{"formula": "ZnInGaTe4", "sg": "I-4", "xc": "DFT-PBEsol", "remark": "doubtful", "⟨ε∞⟩": 11.21, "long-wavelength index of refraction (isotropic average)": 3.348}
{"formula": "silica", "sg": "C2221, no. 20", "case": "under uniaxial strain of +4.5% in the [001] direction", "xc": "DFT-PBEsol", "⟨ε∞⟩": 2.183, "long-wavelength index of refraction (isotropic average)": 1.477, "experiment": "unstrained SiO2 (amorphous): electronic permittivity 2.098 (extrapolated from visible refractive index, refractive index dispersion), refractive index 1.458 (fibre core)"}
{"formula": "PdGa2F6", "sg": "Fm-3m, no. 225", "xc": "DFT-PBEsol", "remark": "doubtful", "⟨ε∞⟩": 3.548, "long-wavelength index of refraction (isotropic average)": 1.883}
{"formula": "CsTlO2", "sg": "R-3m, no. 166", "xc": "DFT-PBEsol", "remark": "doubtful", "⟨ε∞⟩": 5.685, "long-wavelength index of refraction (isotropic average)": 2.384}
{"formula": "ZnIn2SnO6", "sg": "R3, no. 146", "case": "under uniaxial strain of -2.4% in the [0001] direction", "xc": "DFT-PBEsol", "remark": "doubtful", "⟨ε∞⟩": 5.020, "long-wavelength index of refraction (isotropic average)": 2.240}
{"formula": "tin carbide", "sg": "P3m1, no. 156", "xc": "DFT (r2SCAN)", "remark": "doubtful", "⟨ε∞⟩": 9.360, "long-wavelength index of refraction (isotropic average)": 3.059}
{"formula": "PTaO4", "sg": "Amm2, no. 38", "xc": "DFT-PBEsol", "remark": "doubtful", "⟨ε∞⟩": 4.165, "long-wavelength index of refraction (isotropic average)": 2.041}
{"formula": "BaScTe3", "sg": "C2/m", "xc": "DFT-PBEsol", "remark": "doubtful", "⟨ε∞⟩": 10.78, "long-wavelength index of refraction (isotropic average)": 3.283}
{"formula": "BaSrAl3GaO8", "sg": "P3", "xc": "DFT-PBEsol", "⟨ε∞⟩": 3.239, "long-wavelength index of refraction (isotropic average)": 1.800, "Δn (ne − no)": -0.041}
{"formula": "NaCu2PSe2S2", "sg": "Fmm2", "xc": "DFT-PBEsol", "⟨ε∞⟩": 8.540, "long-wavelength index of refraction (isotropic average)": 2.922}
{"formula": "Li2LaRhO4", "sg": "P2/m, no. 10", "xc": "DFT-PBEsol", "remark": "doubtful", "⟨ε∞⟩": 6.237, "long-wavelength index of refraction (isotropic average)": 2.497}
{"formula": "MgCdO2", "sg": "I-42d, no. 122", "xc": "DFT-PBEsol", "remark": "doubtful", "⟨ε∞⟩": 4.419, "κl,avg (300 K) [W m-1 K-1]": 12.58, "lattice contribution to the thermal conductivity normal to the c axis at room temperature [W m-1 K-1]": 12.57, "κL along the c axis at room temperature [W m-1 K-1]": 12.60, "average lattice thermal conductivity of the isotopically pure crystal at room temperature [W m-1 K-1]": 13.11, "long-wavelength index of refraction (isotropic average)": 2.102}